Crystal, Case, Functional, Remark, Average interatomic distance in the bonds that stretch [Å], Cartesian IFC between the bonded atoms in the bond direction [eV/Å²], Contribution of the assigned motion to the band [%]
"hydroxylated α-cristobalite SiO₂(101) (single silanols, 4.9 OH/nm²)", "band of the C-C stretch of CH bonded to two C and Ru (the lower in wavenumber of 2 such; one mode per cell) at the reacting site after the step O-H* + RuCp2 → O-Ru(C5H5)* + CpH, in-plane cell area of 1.6 nm²", r2SCAN+rVV10, the product may have lower forms, 1.435, 27.6, 77